{"formula": "Au2HgSiSTe3", "sg": "Cm", "xc": "PBEsol", "highest phonon frequency at q = 0 for the cell used in the calculation [cm^-1]": 478.4}
{"formula": "CrInO3", "sg": "R-3, no. 148", "case": "neutral indium antisite on the chromium site (InCr), supercell size: 40 atoms", "xc": "PBEsol+DMFT", "maximum dynamically screened moment of a d shell in the paramagnetic state [Bohr magnetons]": 2.931, "highest instantaneous on-site magnetic moment of the d electrons [Bohr magnetons]": 3.065}
{"formula": "Al5RhTi", "sg": "P4/mmm, no. 123", "case": "neutral missing rhodium atom (VRh), supercell size: 28 atoms, reference: pure elements", "xc": "r2SCAN+rVV10", "remark": "doubtful: it includes the strain energy of another functional's geometry", "formation energy E_f [eV]": 3.33}
{"formula": "Mg4AlSn", "sg": "P4/mmm", "case": "(101) surface, 15.4 Å film", "xc": "HSE06", "remark": "doubtful", "DOS within ~0.2 eV of EF [states/eV per atom]": 0.258}
{"formula": "Sn2BaTe3", "sg": "P-3m1, no. 164", "xc": "PBEsol", "E_form [eV atom⁻¹]": -0.74}
{"formula": "Hf4O2N3", "sg": "Cm, no. 8", "xc": "r²SCAN", "cell volume per atom [Å³ per atom]": 12.2}
{"formula": "Au3TiMg2", "sg": "P4/mmm, no. 123", "case": "(110)-oriented surface, slab thickness = 6.7 Å", "xc": "PBEsol", "electron work function [eV]": 4.16}
{"formula": "Cs3H2F", "sg": "I4/mmm, no. 139", "xc": "HSE06", "calculated band gap [eV]": 3.64}
{"formula": "Bi3Sb2Se2", "sg": "P-1, no. 2", "xc": "PBEsol", "DOS within ~0.4 eV of EF [states/eV per atom]": 0.331}
{"formula": "Ta4Pb3CdO14", "sg": "R-3m, no. 166", "xc": "PBEsol", "E_form [eV atom⁻¹]": -2.35}
{"formula": "PdTiGe", "sg": "P-6m2, no. 187", "case": "neutral titanium antisite on the palladium site (TiPd), supercell size: 36 atoms", "xc": "optPBE-vdW", "DOS within ~0.4 eV of EF [states/eV per atom]": 0.719}
{"formula": "Sn3PbSeS3", "sg": "Cm, no. 8", "xc": "r2SCAN+rVV10", "E_form [eV atom⁻¹]": -0.56}
{"formula": "PtSr3", "sg": "P312, no. 149", "case": "silver replacing platinum (AgPt), 1 in every 6 substituted", "xc": "optB88-vdW", "DOS within ~0.4 eV of EF [states/eV per atom]": 0.512}
{"formula": "ScZrN", "sg": "P3m1", "case": "P substituting for N, 1 in 9", "xc": "HISS", "DOS within ~0.4 eV of EF [states/eV per atom]": 0.459}
{"formula": "Sn2Ir2Ce", "sg": "P4/nmm, no. 129", "xc": "SevenNet-0 (machine-learned potential)", "E_form [eV atom⁻¹]": -0.56}
{"formula": "Nb5Si3 (pentaniobium trisilicide)", "sg": "Fmmm, no. 69", "case": "chromium replacing silicon (CrSi) (9-fold site), 1 in every 12 substituted", "xc": "r²SCAN", "substitution energy [eV]": 3.71}
{"formula": "LiRbSe", "sg": "P4/nmm, no. 129", "case": "neutral interstitial hydrogen (H_{i}), supercell size: 24 atoms", "xc": "HSE06", "calculated largest eigenvalue gap in the neighborhood of the Fermi level [eV]": 2.142, "calculated E_LUMO − E_HOMO [eV]": 0.886, "net magnetic moment of the simulation cell (spin only) [Bohr magnetons]": 1, "maximum site-projected spin moment [Bohr magnetons]": 0.307}
{"formula": "Zn3Hg3Se2S2Te2", "sg": "Cm, no. 8", "xc": "PBEsol", "mixing energy relative to Hg3Zn3Se4Te2 and Hg3Zn3S4Te2 in the Cm structure [meV atom⁻¹]": -6.498}
{"formula": "CuAu3Mg4", "sg": "R-3m, no. 166", "case": "(11-20)-oriented surface, slab thickness = 4.6 Å", "xc": "r²SCAN", "surface formation energy [J/m^2]": 0.93}
{"formula": "InZn2Sc3", "sg": "P4/mmm, no. 123", "case": "tungsten replacing scandium (WSc) (8-fold site), 1 in every 12 substituted", "xc": "r²SCAN", "DOS within ~0.4 eV of EF [states/eV per atom]": 0.604}
{"formula": "Nb2PtS4Se2", "sg": "C2/m, no. 12", "xc": "LDA", "cell volume per atom [Å³ per atom]": 18.8}
{"formula": "CoWP2", "sg": "P63/mmc", "case": "Cu substituting for Co, 1 in 8", "xc": "PBEsol", "substitution energy [eV]": 1.47}
{"formula": "tetragonal perovskite strontium hafnium oxide", "case": "yttrium replacing hafnium (YHf), 1 in every 6 substituted", "xc": "r²SCAN", "remark": "doubtful: the cell's symmetry or starting geometry may have kept it from a lower structure", "substitution energy [eV]": 3.60}
{"formula": "AlGaBAs3", "sg": "Imm2, no. 44", "xc": "r2SCAN+D3(BJ)", "hole conductivity effective mass (directional harmonic mean) [m0]": 0.203}